Computed values

ZnNb5 [Cmmm] by r2SCAN meta-GGA => resistivity times mean free path along worst axis 12.1 ×10⁻¹⁶ Ω m²
RhSc3O [I4/mcm] by r2SCAN meta-GGA => resistivity times mean free path along worst axis 16.8 ×10⁻¹⁶ Ω m², spin polarisation of current 3 %
Ag7Se3F [Cm] by r2SCAN meta-GGA => resistivity times mean free path along worst axis 316 ×10⁻¹⁶ Ω m²
Co3Pd [P63/mmc] by r2SCAN meta-GGA => resistivity times mean free path along worst axis 12.8 ×10⁻¹⁶ Ω m², spin polarisation of current 78 %